{"compound": "ZnPbSSe", "space_group": "R3m", "method": "HSE06@PBE", "theoretical lowest direct bandgap [eV]": 2.199}